According to DD-r2SCAN, a S_Si-Cᵢ pair in Si (elemental silicon) (total spin moment of 1 μB in the +1 charge state and 0 μB in the 0 charge state) (remark: the same atoms are lower as another defect; such values missed their lab check) has a vertical transition energy for radiative electron capture, initial charge state +1 of 0.86 eV, a vertical photoionization energy for electron emission from charge state 0 of 1.08 eV, a vertical photoluminescence energy for hole capture at charge 0 of 0.07 eV and a Franck-Condon photoionization energy for hole release from charge +1 of 0.28 eV.
According to hybrid DFT (HSE06), interstitial Rh in 4H-SiC (P63mc) (net spin 1 μB at charge +2 and 2 μB at charge +1) (remark: the spin is unsure; such energies were too low in their lab check) has a vertical transition energy for radiative electron capture, initial charge state +2 of 1.60 eV, a vertical photoionization energy for electron emission from charge state +1 of 2.47 eV, a vertical photoluminescence energy for hole capture at charge +1 of 0.67 eV and a Franck-Condon photoionization energy for hole release from charge +2 of 1.54 eV.
At the HISS level, Os_Ga in InGaZnO₄ (indium gallium zinc oxide) (P2/m) (no cation disorder, net spin moment per supercell 2 μB in charge state +3 and 1 μB in charge state +2) (remark: such values missed their lab check) shows a vertical transition energy for radiative electron capture, initial charge state +3 of 1.61 eV, a vertical photoionization energy for electron emission from charge state +2 of 3.67 eV, a vertical photoluminescence energy for hole capture at charge +2 of 0.37 eV and a Franck-Condon photoionization energy for hole release from charge +3 of 2.43 eV.
At the hybrid DFT (HSE06) level, Zr_Hf in monoclinic hafnium(IV) oxide (P2₁/c) (total spin moment of 0 μB in the 0 charge state and 1 μB in the -1 charge state) (remark: the host also self-traps holes; such energies were too low in their lab check) shows a vertical photoluminescence energy for hole capture at charge -1 of 4.70 eV.
At the DD-r2SCAN level, Ru_Zr in monoclinic zirconium(IV) oxide (total spin moment of 2 μB in the 0 charge state and 1 μB in the -1 charge state) (remark: the host also self-traps holes; such values missed their lab check) shows a vertical photoluminescence energy for hole capture at charge -1 of 2.28 eV and a Franck-Condon photoionization energy for hole release from charge 0 of 4.03 eV.
According to DD-r2SCAN, Mg_Si in α-quartz silicon(IV) oxide (total spin moment of 1 μB in the -1 charge state and 0 μB in the -2 charge state) (remark: such values missed their lab check) has a vertical transition energy for radiative electron capture, initial charge state -1 of 4.00 eV, a vertical photoionization energy for electron emission from charge state -2 of 7.23 eV, a vertical photoluminescence energy for hole capture at charge -2 of 3.35 eV and a Franck-Condon photoionization energy for hole release from charge -1 of 6.58 eV.
According to hybrid DFT (HSE06), Cᵢ in beta-gallium sesquioxide (total spin moment of 0 μB in the +4 charge state and 1 μB in the +3 charge state) (remark: one charge is never the lowest (negative U); the host also self-traps holes; such energies were too low in their lab check) has a vertical photoluminescence energy for hole capture at charge +3 of 0.45 eV.
At the HISS level, a Mg_Si-V_N pair in β-trisilicon tetranitride (3-fold Si-coordinated N site, mean distance 1.73 Å, total magnetic moment 1 μB for q = 0 and 0 μB for q = -1) (remark: one charge is never the lowest (negative U); such values missed their lab check) shows a vertical transition energy for radiative electron capture, initial charge state 0 of 3.03 eV and a Franck-Condon photoionization energy for hole release from charge 0 of 3.60 eV.
At the DD-r2SCAN level, a Li_Ga-Hᵢ pair in GaN (gallium mononitride) (total spin moment of 1 μB in the 0 charge state and 0 μB in the -1 charge state) (remark: such values missed their lab check) shows a vertical transition energy for radiative electron capture, initial charge state 0 of 2.10 eV and a Franck-Condon photoionization energy for hole release from charge 0 of 1.59 eV.